monoclinic RhSbS<sub>4</sub> in C2/m
functional: r²SCAN+rVV10
monolayer electron affinity χ: 4.96 eV
monolayer thickness between outermost atomic centers: 2.81 Å
relaxation strain of the exfoliated layer: -0.2 %
bulk interlayer spacing: 5.67 Å
closest interlayer contact distance: 3.60 Å

trigonal lithium americium bromide Li<sub>2</sub>AmBr<sub>6</sub> in P-31m
functional: r²SCAN+rVV10
monolayer electron affinity χ: 6.83 eV
monolayer thickness between outermost atomic centers: 3.05 Å
bulk interlayer spacing: 6.18 Å
closest interlayer contact distance: 3.84 Å